Calculated properties

bare Mo(110) versus α-cristobalite SiO2(101) with 4.9 single silanols per nm², initial uptake of MoCl5 after the inhibitor aniline (100 Pa; a full layer wherever it stays), at 10 Pa precursor; transition-state theory on rev-vdW-DF2//r²SCAN+rVV10 (no better than guessing on published processes) (remark: this method missed its lab check on sticking probabilities; first steps on ideal surfaces, not a film's selectivity; the limits are for a further step that takes 1 s or no time; this approach missed its lab check on selectivity; uptake on hydroxylated cristobalite may be too high); lower limit of log10 of the uptake rate on Mo(110) over that on hydroxylated cristobalite (250 °C): -2.9; upper limit of log10 of the uptake rate on Mo(110) over that on hydroxylated cristobalite (250 °C): 0.0